First-principles data

compound	symmetry	case	functional	remark	result
HfInN2	P4/mmm, tetragonal	superlattice period 1 + 1	r2SCAN meta-GGA	-	density 10.74 g/cm³; mean distance to the nearest neighbour 2.302 Å; lattice constant a 3.255 Å; lattice constant c 4.687 Å; mean distance from Hf to its 6 nearest neighbours 2.316 Å; mean distance from In to its 6 nearest neighbours 2.316 Å
Cr4AsP	P4/mmm	1 + 1 superlattice	GGA-PBEsol	not the ground state	density 6.284 g/cm³; mean distance to the nearest neighbour 2.348 Å; lattice constant a 3.872 Å; lattice constant c 5.534 Å; mean distance from P to its 8 nearest neighbours 2.332 Å; mean distance from As to its 8 nearest neighbours 2.429 Å